Calculated properties

1. TlSe in I4/mcm, (101) surface, 5.2 Å film: LDA surface energy 0.35 J/m²
2. trigonal W₂SSe₂Te in #156: r²SCAN0 computed widest gap near the Fermi level 1.867 eV, computed gap between filled and empty levels 1.867 eV
3. monoclinic In₃Al₃AsP₅ in #8: r2SCAN density 3.883 g/cm³, mean distance to the nearest neighbour 2.416 Å, lattice constant a 20.96 Å, lattice constant b 4.033 Å, lattice constant c 6.629 Å, β of the conventional cell 90.11 °
4. fcc Cu(001), 7.1 Å thick film: EAM (force field) surface energy 1.29 J/m² [experiment: Cu (Fm-3m): mean surface energy 1.67 J/m² (near melting point)]
5. cubic Ag₈S₃O in #216: PBE hole mass (harmonic mean over directions) 0.636 m_e, highest zone-centre vibration of the computed cell 400.9 cm⁻¹
6. InGaSSe in R3m, sheet, 2 layers: optB86b-vdW computed smallest direct gap 1.151 eV
7. Ge5Si2C in P3m1, (11-20) surface, 5.6 Å film: LDA (remark: doubtful) density of states within about 0.2 eV of the Fermi level 0.228 states/eV per atom
8. rhombohedral ordered Ba₀.₅Sr₀.₅O(112̄0) in #166, 5.7 Å thick film: HSE06@PBE electron affinity 1.50 eV
9. orthorhombic ordered Ta₀.₂₅Nb₀.₇₅N(100) in #44, 7.4 Å thick film: r2SCAN density of states within about 0.2 eV of the Fermi level 0.349 states/eV per atom
10. rhombohedral ScInGaAlO₆ in #146: PBEsol formation energy -2.54 eV per atom
11. tetragonal CaPd₂As₂(100) in #139, 4.3 Å thick film: LDA (remark: doubtful) density of states within about 0.2 eV of the Fermi level 0.435 states/eV per atom
12. hexagonal Ta₂NbV₃N₆ in #174: PBEsol density of states within about 0.4 eV of the Fermi level 0.237 states/eV per atom, energy of mixing from TaVN2 and NbVN2 in the P-6 structure -5.013 meV/atom